* amorphous In-Zn oxide (In:Zn = 2:1), In atom (bonded to 5 O; 3.51 Å from the defect) at an O vacancy holding two H (charge 0; as two H on metals; the missing O was bonded to 1 In and 2 Zn; nearest metals Zn at 2.0 Å, In at 2.1 Å, Zn at 2.3 Å, In at 3.4 Å and In at 3.4 Å): HSE06 on r2SCAN geometries (remark: such values missed their lab check, which had only other elements; a learned potential made the glass) QCC C_Q for In-115 -249 MHz
* amorphous In-Zn mixed oxide with a molar In-to-Zn ratio of 5:1, In atom (bonded to 6 O; 3.67 Å from the defect) at interstitial H (charge -1; as a hydroxyl; nearest metals Zn at 2.2 Å, In at 2.3 Å, In at 2.6 Å, In at 2.8 Å and In at 3.4 Å): r2SCAN meta-GGA (remark: such values missed their lab check, which had only other elements; a learned potential made the glass; it may ionize in a larger cell; metals trap two of the electrons, and in HSE06 such forms are almost never as stable as charge +1) QCC C_Q for In-115 152 MHz, asymmetry parameter of the nuclear quadrupole interaction 0.11
* amorphous In-Ga mixed oxide with a molar In-to-Ga ratio of 2:1, In atom (bonded to 5 O at 2.03 to 2.22 Å), defect-free, quenched sample 6: r2SCAN meta-GGA (remark: such values missed their lab check, which had only other elements; a learned potential made the glass) QCC C_Q for In-115 -205 MHz, asymmetry parameter of the nuclear quadrupole interaction 0.81
* non-crystalline In–Ga–Zn oxide with [In]:[Ga]:[Zn] = 3:2:1, In atom (bonded to 6 O at 2.08 to 2.54 Å), defect-free, quenched sample 8: HSE06 on r2SCAN geometries (remark: such values missed their lab check, which had only other elements; a learned potential made the glass) QCC C_Q for In-115 287 MHz